Within r2SCAN+U, Ca2CoO6Sb [P21/c, monoclinic] is found to have a nearest neighbours (Co–O) of 1.97 Å, a nearest neighbours (Sb–O) of 1.97 Å and a nearest neighbours (Ca–O) of 2.31 Å.

Within r²SCAN, Sc2ZnIn [P4/mmm] is found to have an electrons per atom (filled shells, In 5p) of 2.8 and a band centre from the Fermi level (filled shells, In 5p) of -2.48 eV.

CrIrMnSi [F-43m, cubic] was studied in r²SCAN, where its plasma frequency equals 1.68 eV, its rms Fermi velocity equals 1.80 ×10⁵ m/s, its resistivity times mean free path equals 41.0 ×10⁻¹⁶ Ω m² and its spin polarisation of current equals 100 %.

Within r2SCAN + SOC, Rb2HgPb [Cmcm] is found to have a r2SCAN gap with the coupling of 0.44 eV.

Within r²SCAN, HfIr2LaZn [I-4m2, tetragonal] is found to have an electrons per atom (filled shells, Ir 5d) of 8.1, a band centre from the Fermi level (filled shells, Ir 5d) of -2.79 eV, an electrons per atom (filled shells, Zn 3d) of 9.9 and a band centre from the Fermi level (filled shells, Zn 3d) of -7.18 eV.

AlF6Fe [P-31c, trigonal] was studied in r2SCAN+U, where its formation energy equals -3.2 eV/atom.

Within r²SCAN, Sr2AgAuO4 [C2/m] is found to have an elastic constant (C44) of 23.5 GPa, an elastic constant (C55) of 42.2 GPa, an elastic constant (C66) of 37.0 GPa, an elastic constant (C15) of -0.3 GPa, an elastic constant (C25) of 4.2 GPa and an elastic constant (C35) of 3.0 GPa.

Hf2Ir4ScZn [R-3m, rhombohedral] was studied in r²SCAN, where its plasma frequency equals 4.21 eV, its rms Fermi velocity equals 5.24 ×10⁵ m/s, its resistivity times mean free path equals 15.5 ×10⁻¹⁶ Ω m², its lowest plasma frequency equals 4.18 eV, its highest plasma frequency equals 4.26 eV and its resistivity times mean free path along best axis equals 14.9 ×10⁻¹⁶ Ω m².

SrFeCuAs2 [I-4m2] was studied in r²SCAN, where its volume equals 20 Å³/atom.

Cs3F6Gd [I4/m, tetragonal] was studied in r²SCAN, where its site moments (Gd) equals 6.84 μB.

Ba6Mn5O16 [Cmce] was studied in r2SCAN+U, where its electron effective mass equals 24.00 m_e.

C32H16I2N8Sn [P-1, triclinic] was studied in r2SCAN+rVV10, where its electron effective mass equals 2.90 m_e.